First-principles data

DFT-HSE06 gives Br on O's site in cubic La2O3 [Ia-3] (remark: this charge state isn't settled) a d_min(Br–La), q = +1 of 2.77 Å, an off-centre displacement of the Br atom at charge +1 of 0.62 Å, a d_min(Br–La), q = 0 of 2.78 Å and an off-centre displacement of the Br atom at charge 0 of 0.61 Å.